| compound | space group | case | lab value | method | remark | result |
|---|---|---|---|---|---|---|
| Ga3Al2N2As3 | R3m | under uniaxial strain of -1.5% in the [0001] direction | - | GGA-PBE | - | N(E) within ~0.2 eV of EF 0.082 states/eV per atom; elastic strain energy 2.149 meV/atom; stress along the uniaxial loading direction (positive for tension) -2.469 GPa |
| δ-Al3Ni2 | P-3m1 | under uniaxial strain of -0.8% in the [0001] direction | - | GGA-PBE | - | N(E) within ~0.2 eV of EF 0.269 states/eV per atom; elastic strain energy 0.778 meV/atom; stress along the uniaxial loading direction (positive for tension) -2.287 GPa |
| HfZrNi6 | P-6m2 | - | - | LDA (VWN) | - | N(E) within ~0.2 eV of EF 0.255 states/eV per atom |
| MnCuHg2 | P4/mmm | - | - | LDA | - | N(E) within ~0.2 eV of EF 0.635 states/eV per atom; near-EF spin polarization -46.92 %; max. atomic spin moment ms 3.381 μB |
| TiN | P6_3/mmc | - | - | r2SCAN+rVV10 | - | N(E) within ~0.2 eV of EF 0.471 states/eV per atom; ⟨vF⟩ 5.007 10⁵ m/s |
| Cd3Zn2O5 | R-3m | under uniaxial strain of +2% in the [0001] direction | - | GGA-PBE | doubtful | N(E) within ~0.2 eV of EF 0.022 states/eV per atom |
| Ru2Nb3N5 | R-3m | at 3 GPa | - | LDA | - | N(E) within ~0.2 eV of EF 0.346 states/eV per atom |
| LiZn3 | P6_3/mmc | - | - | rSCAN | - | N(E) within ~0.2 eV of EF 0.232 states/eV per atom |
| TaC | F-43m | - | TaC (Fm-3m): shear modulus 221 GPa, Young's modulus 560 GPa | r2SCAN+D3(BJ)-ATM | - | N(E) within ~0.2 eV of EF 0.319 states/eV per atom; ⟨vF⟩ 7.601 10⁵ m/s; modulus of rigidity (Hill average) 91.04 GPa; polycrystalline Young's modulus (Hill) 242.5 GPa; ΔE relative to the B1 phase 514.4 meV/atom |
| siderite (FeCO3) | R-3c | - | ordered moment 5 μB (calcite type, for Fe, neutron diffraction) | r²SCAN | - | N(E) within ~0.2 eV of EF 0.823 states/eV per atom; near-EF spin polarization -100 %; max. atomic spin moment ms 3.677 μB |
| MoHfS4 | Cmmm | - | - | GGA-PBE | - | N(E) within ~0.2 eV of EF 0.786 states/eV per atom |
| PdAu | R-3m | (0001) in-plane biaxial strain of +2.25% | - | BLYP | - | N(E) within ~0.2 eV of EF 0.681 states/eV per atom; ⟨vF⟩ 4.602 10⁵ m/s; elastic strain energy 7.477 meV/atom; mean in-plane stress (negative in compression) 2.750 GPa |
| RuPdNi2Ge4 | Pm | (001) in-plane biaxial strain of +1% | - | r²SCAN | - | N(E) within ~0.2 eV of EF 0.351 states/eV per atom; elastic strain energy 1.995 meV/atom; mean in-plane stress (negative in compression) 2.266 GPa |
| LiAgCuS2 | C2/m | - | - | LDA | - | N(E) within ~0.2 eV of EF 0.260 states/eV per atom |
| Ti3SeS2 | Cm | - | - | r²SCAN | doubtful | N(E) within ~0.2 eV of EF 0.161 states/eV per atom |
| α′-Ag3In | Pm-3m | - | - | optB88-vdW | doubtful | N(E) within ~0.2 eV of EF 0.318 states/eV per atom |
| Co2NiCu | Pmm2 | - | - | GGA-PBE | - | N(E) within ~0.2 eV of EF 1.006 states/eV per atom; ⟨vF⟩ 2.693 10⁵ m/s; near-EF spin polarization -69.09 %; max. atomic spin moment ms 1.696 μB |
| TiMoS2Te2 | P-6m2 | (0001) in-plane biaxial strain of +1.5% | - | r2SCAN+rVV10 | - | N(E) within ~0.2 eV of EF 0.563 states/eV per atom; near-EF spin polarization 48.24 %; max. atomic spin moment ms 0.232 μB |
| AuAg3 | Cmmm | applied [010]–[100] shear of +3.6% | - | r²SCAN | - | N(E) within ~0.2 eV of EF 0.262 states/eV per atom |
| NaCl-type ZrAs | - | - | - | GGA-PBE | - | N(E) within ~0.2 eV of EF 0.529 states/eV per atom; ⟨vF⟩ 6.994 10⁵ m/s; modulus of rigidity (Hill average) 61.25 GPa; polycrystalline Young's modulus (Hill) 156.8 GPa; elastic stiffness constant C11 295.2 GPa; elastic stiffness constant C12 30.71 GPa |
| NiSi | Pmmn | under uniaxial strain of -1.2% in the [010] direction | - | GGA-PBE | - | N(E) within ~0.2 eV of EF 0.295 states/eV per atom; ⟨vF⟩ 5.570 10⁵ m/s; elastic strain energy 0.060 meV/atom; stress along the uniaxial loading direction (positive for tension) -0.243 GPa |
| HfTiN2 | P4/mmm | under uniaxial strain of -1.6% in the [110] direction | - | r²SCAN | - | N(E) within ~0.2 eV of EF 0.393 states/eV per atom; ⟨vF⟩ 7.645 10⁵ m/s; elastic strain energy 5.538 meV/atom; stress along the uniaxial loading direction (positive for tension) -10.24 GPa |
| GaAl2Bi3 | P3m1 | - | - | revPBE | doubtful | N(E) within ~0.2 eV of EF 0.020 states/eV per atom |
| GaSbCl | P-3m1 | - | - | LDA | - | N(E) within ~0.2 eV of EF 0.336 states/eV per atom |
| Mn4SeTe3 | P-6m2 | - | - | GGA-PBEsol | not the ground state; doubtful | N(E) within ~0.2 eV of EF 0.933 states/eV per atom |
| BaAl4 | I4/mmm | - | - | RPBE | - | N(E) within ~0.2 eV of EF 0.265 states/eV per atom |
| Ba2MnVO6 | Pmm2 | - | - | GGA-PBEsol | - | N(E) within ~0.2 eV of EF 0.212 states/eV per atom; near-EF spin polarization 4.89 %; max. atomic spin moment ms 2.846 μB |
| YbMn2Sb2 | P-3m1 | -2% biaxial strain in the (0001) plane | - | GGA-PBE | doubtful: the average over energy may be far from the value at the Fermi level itself, and can even change the other way | N(E) within ~0.2 eV of EF 0.883 states/eV per atom |
| TiNbO4 | Cmmm | - | - | GGA-PBE | - | N(E) within ~0.2 eV of EF 0.565 states/eV per atom |
| fcc Fe | Fm-3m | - | ordered moment 0.7 μB (γ, for Fe, neutron diffraction) | GGA-PBE | not the ground state | N(E) within ~0.2 eV of EF 1.484 states/eV per atom; ⟨vF⟩ 3.761 10⁵ m/s; near-EF spin polarization 12.25 %; max. atomic spin moment ms 1.000 μB |
| PrSbTe | P4/nmm | - | - | WC | doubtful | N(E) within ~0.2 eV of EF 4.420 states/eV per atom |
| CuSnO2 | P4mm | - | - | r2SCAN+rVV10 | - | N(E) within ~0.2 eV of EF 0.381 states/eV per atom; ⟨vF⟩ 3.696 10⁵ m/s |